First-principles data

r2SCAN run on Ni3Al (Pm-3m), P trapped at a vacancy of Ni, P next to 8 Ni and 4 Al (remark: run without spin, though r2SCAN would give the crystal moments) finished: nearest P–Ni separation = 2.39 Å, nearest P–Al separation = 2.65 Å, P offset from the closest perfect-lattice Ni position (a vacancy) = 0.00 Å